Computed values

With r²SCAN, we obtain for Nb3CP [#63] a shear modulus G of 116 GPa and a Young modulus of 300 GPa.
With r²SCAN, we obtain for the Mn-Fe-Co compound MnFe14Co [#160] a volume per atom of 12 Å^3/atom.
Calculations on neodymium nickel germanide (NdNi6Ge4) [#187] with LDA yield a shear modulus G of 64 GPa and a Young modulus of 172 GPa.
With HSE06, we obtain for Sr3Ge2Se7 [P21/c] a computed direct gap Eg^dir of 2.68 eV and a computed Eg (with SOC) of 2.44 eV.
Calculations on palladium tin selenide (PdSnSe) [#198] with r²SCAN yield a volume per atom of 21 Å^3/atom.
Calculations on In2MgGeN4 [#121] with HSE06+D3 yield a computed bandgap of 2.1 eV.
With HSE06, we obtain for barium titanium oxide (Ba2Ti11O24) [#1] a volume per atom of 12 Å^3/atom.
Calculations on Ca2GeO4 [Fd-3m] with HSE06 yield a computed bandgap of 4.2 eV.
Calculations on ordered Ga0.5Al0.5N(210) [#33] with r2SCAN+rVV10 yield a surface energy σ of 2.4 J/m^2.
Calculations on Ca2Al2Ge3 [C2/m] with r²SCAN yield a shear modulus G of 34 GPa and a Young modulus of 86 GPa.
Calculations on ScSbTe3 [#160] (gap: HSE06, wavelength: 589, thickness: 500) with r²SCAN yield a computed Kane energy at the minimum direct band gap of 1.74 eV.
Calculations on ZnZrB4C16N16 [P-3m1] with r2SCAN+rVV10 yield a volume per atom of 15 Å^3/atom.
Calculations on zinc oxide with r2SCAN+rVV10 yield a mass density of 5.77 g/cm^3, an E_compound − E_competing phases of -954 meV per atom and a cohesive energy of the solid of 3.93 eV per atom. Experiment gives it a density of 5.68 g/cm³ (zincite, specific gravity) and a cohesive energy of 3.76 eV per atom (wurtzite).
With r²SCAN, we obtain for Fe6AlGe [P4/mmm] a shear modulus G of 67 GPa and a Young modulus of 176 GPa.
Calculations on Li4GaGe [Amm2] with r²SCAN yield an enthalpy of formation of -0.4 eV per atom.
Calculations on mercury titanium tin oxide (HgTi8Sn15O32) [#8] with evGW0 yield a computed bandgap of 2.4 eV.